Computed values

## HF-induced Ga–O bond scission in Ga(OH)2(H2O)-OSi(OH)3 (a cluster representing gallium silicate) in water, microsolvated by 3 extra waters, 1 mol/L etchant, metal binds the entering ligand first
ωB97M-V/C-PCM//B3LYP-D4 results
remark: this method missed its lab check; the change with temperature is unreliable; the metal has fewer neighbors than in many solids, so may react far more easily than its film; the metal may hold too few waters; ωB97M-V's barriers on metals are below measured ones; forms with a further bridge, which can be much lower, were left out
log10 of the Eyring rate per bond in s⁻¹ (80 °C, 1 mol/L of etchant): 7.1

## F⁻-induced Si–Ge bond scission in the SiGe model cluster Si(GeH3)(OH)2-GeH3 in water, without additional explicit water molecules, etchant 1 mol L⁻¹, associative route
ωB97M-V/C-PCM//B3LYP-D4 results
remark: this method missed its lab check; the change with temperature is unreliable; with so few waters the barrier may be far off; ωB97M-V's barriers for Ge and SiGe are far above those from measured etch rates
log10 of the Eyring rate per bond in s⁻¹ (80 °C, 1 mol/L of etchant): 10.2